r2SCAN meta-GGA predicts that Mg2Cu (space group Fm-3m, #225) has a second-order elastic constant C44 of 9.20 GPa, an isotropic Poisson ratio (VRH) of 0.375, a speed of sound (longitudinal, polycrystalline) of 4.671 km s⁻¹, a transverse acoustic velocity vT in polycrystalline form of 2.090 km s⁻¹ and a Debye temperature derived from elastic moduli of 258.0 K.

MACE-MPA-0 (machine-learned potential) gives Cd2GeO4 (space group I4/mmm, #139) a second-order elastic constant C44 of 59.28 GPa, an isotropic Poisson ratio (VRH) of 0.330, a speed of sound (longitudinal, polycrystalline) of 5.542 km s⁻¹, a transverse acoustic velocity vT in polycrystalline form of 2.793 km s⁻¹ and a Debye temperature derived from elastic moduli of 407.6 K.

DFT (PBEsol) predicts that CoPd7 (space group Fm-3m, #225) (with the lattice vectors of CoFe7) has a second-order elastic constant C44 of 365.5 GPa, a largest local spin magnetic moment μ_spin of 1.535 μ_B, an isotropic Poisson ratio (VRH) of 0.385, a speed of sound (longitudinal, polycrystalline) of 8.624 km s⁻¹, a transverse acoustic velocity vT in polycrystalline form of 3.734 km s⁻¹ and a Debye temperature derived from elastic moduli of 582.3 K.

PET-OMAD-S (machine-learned potential) predicts that Pb2Cd3SnTe6 (space group P3m1, #156) has a second-order elastic constant C44 of 26.37 GPa, an isotropic Poisson ratio (VRH) of 0.318, a speed of sound (longitudinal, polycrystalline) of 3.069 km s⁻¹, a transverse acoustic velocity vT in polycrystalline form of 1.586 km s⁻¹ and a Debye temperature derived from elastic moduli of 170.8 K.

PET-OMat-S (machine-learned potential) gives Zr5Al2B3 (space group R-3m, #166) a second-order elastic constant C44 of 63.50 GPa, an isotropic Poisson ratio (VRH) of 0.283, a speed of sound (longitudinal, polycrystalline) of 5.747 km s⁻¹, a transverse acoustic velocity vT in polycrystalline form of 3.161 km s⁻¹ and a Debye temperature derived from elastic moduli of 401.1 K.

CHGNet 0.3.0 (machine-learned potential) predicts that RbCrSe2O8 (space group P-3) has a second-order elastic constant C44 of 12.28 GPa, an isotropic Poisson ratio (VRH) of 0.255, a speed of sound (longitudinal, polycrystalline) of 3.308 km s⁻¹, a transverse acoustic velocity vT in polycrystalline form of 1.896 km s⁻¹ and a Debye temperature derived from elastic moduli of 248.4 K.

MACE-MPA-0 (machine-learned potential) gives Zr2Fe3Co (space group P63/mmc, #194) a second-order elastic constant C44 of 40.50 GPa, an isotropic Poisson ratio (VRH) of 0.348, a speed of sound (longitudinal, polycrystalline) of 5.231 km s⁻¹, a transverse acoustic velocity vT in polycrystalline form of 2.522 km s⁻¹ and a Debye temperature derived from elastic moduli of 346.1 K.

SevenNet-0 (machine-learned potential) gives Sr2IrCoSi2 (space group P-4m2, #115) (remark: doubtful: it relaxed to a cell whose proportions differ from the given one's by over 8%) a second-order elastic constant C44 of 20.19 GPa, an isotropic Poisson ratio (VRH) of 0.273, a speed of sound (longitudinal, polycrystalline) of 3.434 km s⁻¹, a transverse acoustic velocity vT in polycrystalline form of 1.918 km s⁻¹ and a Debye temperature derived from elastic moduli of 225.2 K.

SevenNet-l3i5 (machine-learned potential) gives In3Ga2N5 (space group I-4m2, #119) a second-order elastic constant C44 of 83.03 GPa, an isotropic Poisson ratio (VRH) of 0.315, a Vickers hardness HV from an empirical formula of 9.070 GPa, a speed of sound (longitudinal, polycrystalline) of 5.873 km s⁻¹, a transverse acoustic velocity vT in polycrystalline form of 3.055 km s⁻¹ and a Debye temperature derived from elastic moduli of 419.4 K.

PET-OMAD-S (machine-learned potential) predicts that HfAu4 (space group I4/m) has a second-order elastic constant C44 of 65.32 GPa, an isotropic Poisson ratio (VRH) of 0.380, a speed of sound (longitudinal, polycrystalline) of 3.423 km s⁻¹, a transverse acoustic velocity vT in polycrystalline form of 1.506 km s⁻¹ and a Debye temperature derived from elastic moduli of 195.6 K.

DFT (PBEsol) gives Al4B2As5Sb (space group P3m1, #156) a second-order elastic constant C44 of 33.73 GPa, an isotropic Poisson ratio (VRH) of 0.270, a Vickers hardness HV from an empirical formula of 6.321 GPa, a speed of sound (longitudinal, polycrystalline) of 5.635 km s⁻¹, a transverse acoustic velocity vT in polycrystalline form of 3.164 km s⁻¹ and a Debye temperature derived from elastic moduli of 381.7 K.

r2SCAN meta-GGA predicts that YCuF6 (space group R-3, #148) has a second-order elastic constant C44 of 45.43 GPa, a largest local spin magnetic moment μ_spin of 1.194 μ_B, a speed of sound (longitudinal, polycrystalline) of 3.768 km s⁻¹, a transverse acoustic velocity vT in polycrystalline form of 2.457 km s⁻¹ and a Debye temperature derived from elastic moduli of 336.6 K.